intermediate in the gas-phase exchange of ligands between NiCl2 and AlH3 to give NiHCl and AlH2Cl, S = 1, with both the original and the newly formed bonds; ωB97X-D3(BJ); Ni-Cl distance (bond that the reaction breaks) 2.50 Å; Ni-Cl Mayer bond order (bond that the reaction breaks) 0.35; Al-H distance (bond that the reaction breaks) 1.72 Å; Al-H Mayer bond order (bond that the reaction breaks) 0.57; Ni-H distance (bond that the reaction forms) 1.72 Å; Ni-H Mayer bond order (bond that the reaction forms) 0.41
the reactant complex of the gas-phase abstraction NiCl2 + CH3 → NiCl + CH3Cl, doublet; ωB97X-D3(BJ) (remark: spin-contaminated); Ni-Cl distance (bond that the reaction breaks) 2.08 Å; Ni-Cl Mayer bond order (bond that the reaction breaks) 1.01; C-Cl distance (bond that the reaction forms) 2.98 Å; C-Cl Mayer bond order (bond that the reaction forms) 0.06
gaseous NiCl2(py), py: pyridine; PBE0-D3(BJ); Ni-Cl distance (centre to ligand) 2.134 Å; Ni-N distance (centre to ligand) 2.004 Å; intrinsic atomic orbital charge on the central Ni 1.17 e; Bader charge on the central Ni 1.11 e
gaseous NiCl2(PH3), name: dichloro(phosphine)nickel; ωB97X-D3(BJ); Ni-Cl distance (center to ligand) 2.132 Å; Ni-P distance 2.320 Å; Cl-Ni-Cl angle 159 degrees; smallest Cl-Ni-P angle 97 degrees; largest Cl-Ni-P angle 104 degrees